Computed values

- Ti2CuGa (Fm-3m): r2SCAN atomic volume 14.9 Å³ per atom